{"formula": "Li2ZrTeO6", "sg": "R3", "case": "-0.8% biaxial strain in the (0001) plane", "xc": "SevenNet-0 (machine-learned potential)", "strain energy [meV atom⁻¹]": 0.895, "mean biaxial stress (tension positive) [GPa]": -1.626}
{"formula": "GaInTeSe", "sg": "Ima2, orthorhombic", "case": "ε = +2% along [100], all other strain components zero", "xc": "DFT (r2SCAN)", "strain energy [meV atom⁻¹]": 2.461, "uniaxial stress (+ tensile, − compressive) [GPa]": 1.369}